First-principles data

Calculations on K3Ga3SeS2Te3 in P1 with r2SCAN+D3(BJ) yield a frequency of the lowest Γ-point optical mode (negative values denote imaginary frequencies) of 64.15 cm^-1. Calculations on Cd3ZnS3Te in Pm with DFT-PBEsol yield a frequency of the lowest Γ-point optical mode (negative values denote imaginary frequencies) of 40.81 cm^-1. Calculations on Sc3Pd2Al3Si in P-62m with DFT-HSE06 yield a frequency of the lowest Γ-point optical mode (negative values denote imaginary frequencies) of 108.1 cm^-1. With SOGGA, we obtain for Rb2CdF2I2 in I4/mmm a frequency of the lowest Γ-point optical mode (negative values denote imaginary frequencies) of 35.36 cm^-1, a mean electronic dielectric constant ε∞ of 3.437, a static refractive index n(0) averaged over directions of 1.854 and a birefringence (ne − no) of 0.151. With rVV10, we obtain for TaBS in R-3m a frequency of the lowest Γ-point optical mode (negative values denote imaginary frequencies) of 105.1 cm^-1. With DFT-r2SCAN, we obtain for MgHfIrGa in F-43m a frequency of the lowest Γ-point optical mode (negative values denote imaginary frequencies) of 136.6 cm^-1, a mean electronic dielectric constant ε∞ of 17.24, a static refractive index n(0) averaged over directions of 4.152 and a birefringence (ne − no) of 0.000. Calculations on MgBe4S2Se3 in Imm2 (on the lattice of CdBe4S2Se3) with DFT-PBEsol yield a frequency of the lowest Γ-point optical mode (negative values denote imaginary frequencies) of 60.47 cm^-1, a mean electronic dielectric constant ε∞ of 5.644 and a static refractive index n(0) averaged over directions of 2.376. Calculations on TaMoAuPt in Pmmm (lattice parameters set to TaMoRhPt values) with DFT-r2SCAN yield a frequency of the lowest Γ-point optical mode (negative values denote imaginary frequencies) of 99.89 cm^-1.